Calculated properties

At the rev-vdW-DF2 level, N in place of one Ta atom 3.7 Å below the N-terminated ε-TaN(10-11) surface (off-site relaxation of N) (remark: metastable, as a structure with a displaced host atom lies over 1 eV lower) shows a distance from N to the nearest Ta of 1.97 Å.
According to optB88-vdW//rev-vdW-DF2, the reaction of adsorbed ZrCl4 with adsorbed AlH2 to adsorbed AlH2Cl and adsorbed ZrCl3 on Al-terminated D0₂₃-ZrAl3(110) (remark: this method puts whole depositions too far uphill) has a reaction energy (each species adsorbed separately) of 0.32 eV.
At the ωB97M-V//ωB97X-D3(BJ) level, the gas-phase protolysis IrF6 + CH3C(O)OH → Ir(CH3C(O)O)F5 + HF (remark: this method missed its lab check on transition metals' reaction enthalpies; strong spin-orbit coupling is left out) shows a reaction enthalpy at 298 K of 13.0 kJ/mol, a Gibbs energy of reaction at 100 °C and 1 bar of 14.8 kJ/mol, a Gibbs energy of reaction at 200 °C and 1 bar of 15.4 kJ/mol, a Gibbs energy of reaction at 300 °C and 1 bar of 15.9 kJ/mol and a Gibbs energy of reaction at 400 °C and 1 bar of 16.2 kJ/mol.
At the r²SCAN+rVV10 level, rock-salt ZnO co-doped with 25 at.% Li and 25 at.% Y (cation basis) (unstressed, disorder represented by a single Zn24Li12Y12O48 quasirandom cell) (remark: not checked against measurements) shows a lattice constant a of 4.417 Å.
According to r²SCAN + Kubo-Greenwood on PBEsol geometries, Ru72Al18C10 in the amorphous state (prepared by melt quenching, static atoms) (remark: this method missed its lab check on glasses; some light atoms bonded to each other; a learned potential made the glass) has a residual resistivity of 135 μΩ cm.
According to PBEsol ΔSCF on r²SCAN+rVV10 geometries, a surface Ni atom (bonded to 9 Ni, and to N of the adsorbate; 0.1 Å above the adsorbate-free surface's top heavy atom) beside the adsorbed product of the step NH3 → NH2* + H* (NH3 dissociates at a bond to H) on bare Ni(111) (coverage 1.20 per nm²) (remark: its calibration, in a metal, may not carry over; the product may have lower forms; about the mean of a spin-split line) has a core-level Ni 2p3/2 binding energy (from the Fermi level, calibrated to one measured line) of 852.27 eV.
At the r2SCAN level, an O atom (bonded to 3 In and 1 Zn; 3.37 Å from the defect) at an O vacancy (charge 0; the missing O was bonded to 1 In and 2 Zn; nearest metals Zn at 1.7 Å, Zn at 1.8 Å, In at 1.8 Å, In at 3.2 Å and Ga at 3.5 Å) in amorphous In-Ga-Zn oxide (In:Ga:Zn = 3:1:2) (remark: not checked against measurements; a learned potential made the glass; with the core hole its sign may differ) shows an initial-state O 1s binding-energy shift (relative to its element's mean in the defect-free film) of -0.24 eV and an initial-state O 1s binding-energy shift (relative to the same atom without the defect) of -0.08 eV.
At the optB86b-vdW on r²SCAN geometries level, Ge migration by the vacancy mechanism in Hf (P63/mmc) (on Hf's site, paired with a vacancy of Hf) (remark: the same calculation in r2SCAN missed its lab check on differences between solutes) shows an activation energy of diffusion with equilibrium vacancies of 2.99 eV and an activation energy of diffusion at a fixed vacancy concentration of 0.67 eV.
According to harmonic transition-state theory on RPBE//rev-vdW-DF2, the elementary step Ir(CH2CHCH2)2(CH2CHCH)* + * → Ir(CH2CHCH2)2* + CH2CHCH* on Ir(100) has a log10 of the forward rate constant in s⁻¹ (200 °C) of 10.5, a log10 of the forward rate constant in s⁻¹ (300 °C) of 11.1, a log10 of the forward rate constant in s⁻¹ (400 °C) of 11.4 and a log10 of the backward rate constant in s⁻¹ (300 °C, per site at unit coverages) of 3.9.
According to HSE06, Nb replacing Sc in ordered Sc0.125Al0.875N (Cm, no. 8) (chemically ordered alloy) (remark: less sure for a partly filled d or f shell; the host's gap may be too narrow) has a transition level above valence band (+2/+1) of 3.04 eV, a transition level below conduction band (+2/+1) of 2.30 eV, a transition level above valence band (+1/0) of 3.79 eV, a transition level below conduction band (+1/0) of 1.55 eV, a transition level above valence band (0/-1) of 5.14 eV and a transition level below conduction band (0/-1) of 0.21 eV.
At the ωB97M-V/C-PCM//B3LYP-D4 level, the aqueous cleavage of the Si-Si bond of Si(OH)3-Si(SiH3)(GeH3)2 (a cluster model of SiGe) by HF2⁻ (3 further explicit waters, etchant at 1 mol/L, associative path) (remark: this method missed its lab check; the change with temperature is unreliable) shows a log10 of the Eyring rate per bond in s⁻¹ (80 °C, 1 mol/L of etchant) of 3.3.
At the rev-vdW-DF2 level, the band of the Si-C stretch of CH3 bonded to Si (mixed with the rock of CH3 bonded to Si; 2 modes per cell) at the reacting site after the step O-H* + O-SiMe2(NMe2)* → (O)2SiMe2* + HNMe2 (earlier: SiMe2(NMe2)2 binds at O-H and loses NMe2 as HNMe2) on a-InGaZnO4 (6.9 OH/nm²) (cell area 1.2 nm²) (remark: not checked against measurements; one small patch, and a learned potential made the glass; the product may have lower forms) shows an infrared intensity (per cell, field normal to the surface) of 3.5 km/mol.
According to transition-state theory on RPBE with PBEsol's prefactor, a lone Ni ad-atom on W(211) (remark: the same calculation in r2SCAN+rVV10 missed its lab check on barriers) has a rate per path of hopping in the second easiest direction (25 °C) of 3.6e-05 s⁻¹, a rate per path of hopping in the second easiest direction (100 °C) of 0.087 s⁻¹, a rate per path of hopping in the second easiest direction (250 °C) of 630 s⁻¹ and a rate per path of hopping in the second easiest direction (400 °C) of 86000 s⁻¹.
At the HSE06 level, Ga on Al's site next to N on O's site in θ-Al2O3 (C2/m) (charge 0, spin 1/2, on the Al site with 4 O at a mean 1.77 Å and the O site with 3 Al at a mean 1.79 Å, about C1 symmetry, nucleus: Al with 3 O at 1.75 to 1.79 Å and 1 N at 1.82 Å, 1.82 Å from the atom with the most spin) shows a quadrupole coupling eQVzz/h of ²⁷Al of 5.03 MHz, a field-gradient asymmetry η of 0.38, a net spin on the atom (in its Voronoi cell) of 0.005 electrons, a net s spin on the atom (in its PAW sphere) of -0.004 electrons, a net p spin on the atom (in its PAW sphere) of -0.004 electrons and a net d spin on the atom (in its PAW sphere) of 0.004 electrons.
At the HSE06 level, Se replacing O in bixbyite indium sesquioxide (Ia-3, no. 206) (net magnetization 0 μB (q = +4), 1 μB (q = +3)) (remark: it has rearranged away from the named sites; one charge is never the lowest (negative U); the host also self-traps holes; such barriers missed their lab check, and real ones can be far lower) shows a classical capture barrier from the configuration-coordinate curves (hole capture at charge +3) of 0.00 eV.
At the r²SCAN+rVV10 level, the band of the Hf-N stretch of N bonded to two C and Hf (mixed with the rock of CH3 bonded to N; symmetric N-C stretch of CH3 bonded to N; one mode per cell) at the reacting site after the step O-H* + HfCp(NMe2)3 → O-Hf(NMe2)3* + CpH on α-cristobalite SiO2(101) slab bearing 4.9 single silanols (≡Si-OH) per square nanometer of surface (cell area 1.6 nm²) (remark: not checked against measurements; the product may have lower forms) shows an infrared intensity (per cell, field normal to the surface) of 8.7 km/mol.
At the r²SCAN+rVV10 level, Ge₁ on bare wurtzite ZnO(10-10) (remark: this method missed its lab check on barriers; a lower site may have been missed; the adatom is metastable, as it's lower once it enters or rearranges the surface) shows a hopping diffusion barrier in the easiest direction of 0.208 eV and a hopping diffusion barrier in the second easiest direction of 1.296 eV.
According to ωB97M-V/SMD//B3LYP-D4, the cleavage of the In–P bond by HBr in water for the In(OH)2(H2O)-PH2 cluster model of InP (extra explicit H2O: 3, etchant: 1 mol/L, preassociated, pathway: metal binds incoming ligand first) (remark: this method missed its lab check; the metal has fewer neighbors than in many solids, so may react far more easily than its film; the metal may hold too few waters; ωB97M-V's barriers on metals are below measured ones) has a Gibbs energy barrier at 25 °C (largest rise from the reactants or any minimum reached first) of 95.6 kJ/mol and a log10 of the Eyring rate per bond in s⁻¹ (25 °C, 1 mol/L of preassociated etchant) of -4.0.
At the HSE06 on r²SCAN geometries level, GaAlAs2 (space group P-4m2) in which S replaces 3.12% of the As atoms (6.8×10²⁰ cm⁻³) (ordered alloy, neutral dopants in a periodic supercell, undoped r2SCAN lattice parameters, without SOC) (remark: not checked against measurements; the sampled k-points may miss some valleys) shows a Fermi level above the conduction band edge of 0.423 eV.
According to TASK, substitutional tin (Sn_Ga) near the interface in an amorphous Al2O3-on-InGa3Zn2O8 stack, both layers amorphous (1.1 Å from interface 1 in a-InGa3Zn2O8, coordinated by 4 O) (remark: one site in one model; shallow levels aren't counted) has a stable charge across the gap of amorphous InGa3Zn2O8 of 1 e.
At the r²SCAN ΔSCF on r²SCAN+rVV10 geometries level, a Cl atom (in Cl4Ta; bonded to Ta, and to Hf of the surface; one of 2 alike) of reacted TaCl5 (split into Cl4Ta (on Hf and O) and Cl (on Hf)) on pristine (001) facet of m-HfO2 (coverage 0.95 × 10¹⁴ cm⁻²) (remark: not checked against measurements; the surface is metastable, as it has a lower form; other products may be lower) shows a core-level Cl 2p3/2 binding-energy shift (relative to Cl bonded to Ta in gaseous TaCl5, a mean over 5 such atoms) of -1.33 eV, an initial-state part of the Cl 2p3/2 shift (relative to Cl bonded to Ta in gaseous TaCl5, a mean over 5 such atoms) of -0.34 eV and a final-state (screening) part of the Cl 2p3/2 shift (relative to Cl bonded to Ta in gaseous TaCl5, a mean over 5 such atoms) of -0.99 eV.
According to r²SCAN-D4/SMD//B3LYP-D4, the aqueous cleavage of the Si-C bond of Si(OH)3-CH3 (a cluster model of a low-k organosilicate) by F⁻ (6 further explicit waters, etchant at 1 mol/L, associative path) (remark: this method missed its lab check; the change with temperature is unreliable) has a log10 of the Eyring rate per bond in s⁻¹ (80 °C, 1 mol/L of etchant) of -9.4.
At the r2SCAN level, a Zn atom (bonded to 5 O at 1.94 to 2.23 Å) in amorphous ternary oxide containing indium and zinc in a mole ratio of 1 to 1 (pristine, quenched model 6) (remark: such values missed their lab check; a learned potential made the glass) shows a quadrupole coupling C_Q of ⁶⁷Zn of -17.4 MHz and a field-gradient asymmetry η of 0.31.
According to one-shot HSE06 on r²SCAN+rVV10 orbitals and geometries, a free-standing (111) film of 5 cation layers cut from polar orthorhombic (Pca21) ZrO2 (polar axis c, with 1 × (3 O replaced by 2 N) on each face per 46 Å² cell) (remark: this method missed its lab check; the k-mesh can miss a band edge) has an ionisation energy (from the bulk band edge, polarization's positive face) of 6.73 eV.
According to r2SCAN, a Zn atom (bonded to 4 O; 3.92 Å from the defect) at interstitial H (charge +1; as a hydroxyl; nearest metals Zn at 2.3 Å, Zn at 2.3 Å, Zn at 2.5 Å, Zn at 2.6 Å and Zn at 2.6 Å) in amorphous ternary oxide containing gallium and zinc in a mole ratio of 1 to 5 (remark: such values missed their lab check; a learned potential made the glass) has a quadrupole coupling C_Q of ⁶⁷Zn of 26.3 MHz and a field-gradient asymmetry η of 0.76.
At the r²SCAN on HSE06 geometries level, Ag replacing Si in zinc-blende Si0.5Ge0.5 (an ordered alloy, charge +1, spin 1, about Cs symmetry, nucleus: Ge with 4 Si at 2.40 Å, 3.84 Å from the atom with the most spin, mean of 2 alike) shows a net spin on the atom (in its Voronoi cell) of 0.034 electrons.
At the r2SCAN level, brittle cleavage along a (10-10) sheet of S solutes occupying N lattice sites in AlN (aluminium nitride) (P6_3mc, no. 186) (wurtzite, 1.62 S atoms/nm² (1 per 4 primitive surface cells), charge-neutral supercell, cleaved across an interlayer spacing of 1.79 Å, both faces terminated by Al and N) shows a rigid separation energy (rigidly separated, far apart) of 5.058 J/m².
According to r²SCAN on r²SCAN+rVV10 geometries, the reaction Si-C + HCl → Si-Cl + H-C of one molecule with one Si-C bond in H-free a-SiO_xC_y with 9 at.% C (cell composition Si42C10O64) (at one 1.97 Å Si–C bond selected for a low transition-state energy, attacked Si coordinated by 2 O and 2 C, leaving C by 4 Si at 84°, 104° and 129° to that bond) (remark: barely checked against measurements; the glass is a bond-switching model; probably about 0.2 eV too low, to judge by coupled cluster on molecules) has a transition-state energy (relative to the free gas and the empty glass) of 1.40 eV and an activation barrier (from the molecule's lowest state beside the bond) of 1.47 eV.
According to B3LYP-D4/C-PCM, the aqueous-phase intermediate of the oxidation of Zn(OH)(H2O)2-TeH, a ZnTe cluster model, at its Zn-Te bond by H2O2 (3 further explicit waters, etchant at 1 mol/L, multistep oxidation; at this point: with the bond whole and a new group other than water on the metal) has a Zn-Te distance (bond to the leaving group) of 2.578 Å.
At the r2SCAN level, an In atom (bonded to 6 O at 2.08 to 2.58 Å) in amorphous ternary oxide containing indium and zinc in a mole ratio of 5 to 1 (pristine, quenched model 7) (remark: such values missed their lab check, which had only other elements; a learned potential made the glass) shows a quadrupole coupling C_Q of ¹¹⁵In of -252 MHz and a field-gradient asymmetry η of 0.77.
At the ωB97M-V//ωB97X-D3(BJ) level, gaseous RhOCl(PF3)2 (remark: a species has a lower, rearranged form) shows a ground-state spin multiplicity of 3.
At the r2SCAN level, ZrN (zirconium mononitride) (Fm-3m, no. 225) (stretched along [210], otherwise unconstrained) shows a transverse strain (along [001], at 1% tensile strain) of -0.1 %, a transverse strain (along [001], at 2.5% tensile strain) of -0.4 %, a transverse strain (along [001], at 5% tensile strain) of -0.7 %, a transverse strain (along [001], at 7.5% tensile strain) of -1.1 %, a transverse strain (along [001], at 10% tensile strain) of -1.5 % and a transverse strain (along [001], at 12.5% tensile strain) of -1.8 %.